Calculated properties

Formula  Symmetry  Case  Theory  Remark  Result  measured
monoclinic Cd2MgSTe2  #8  -  DSH  -  computed maximum bandgap in the neighbourhood of the Fermi energy 2.337 eV; computed occupied-unoccupied gap 2.337 eV  -
monoclinic Bi2Sr2O5  #14  Sb_Bi, 1 in 8  MS1  -  computed maximum bandgap in the neighbourhood of the Fermi energy 2.218 eV; computed occupied-unoccupied gap 2.218 eV  -
4H-ZnS  -  -  hybrid DFT (HSE06)  -  computed maximum bandgap in the neighbourhood of the Fermi energy 3.434 eV; computed occupied-unoccupied gap 3.434 eV  band gap = 3.85 eV (4H)
α-quartz SiO2  #154  Ge_O, 1 in 18  revPBE0  doubtful  computed maximum bandgap in the neighbourhood of the Fermi energy 2.905 eV  undoped SiO2 (quartz, P3121): band gap = 9.0 eV (approximate)